## Ag5CuSn2 in Pm, monoclinic, Sb-for-Sn substitution (site 2 of 2), sublattice concentration 1/8
rev-vdW-DF2 results
remark: doubtful: it includes the strain energy of another functional's geometry
substitutional energy: 0.12 eV

## TaWMoP3 in P3m1, trigonal, Zr-for-Ta substitution, sublattice concentration 1/4
PET-OMAD-S (machine-learned potential) results
substitutional energy: -0.64 eV

## HfTa2C3 in I4/mmm, tetragonal, P-for-C substitution (next to 4 Hf and 2 Ta), sublattice concentration 1/15
r2SCAN+D3(BJ) results
substitutional energy: 1.98 eV

## TaNbO5 in P1, triclinic, Ti-for-Nb substitution, sublattice concentration 1/4
PBE results
remark: doubtful
substitutional energy: 1.27 eV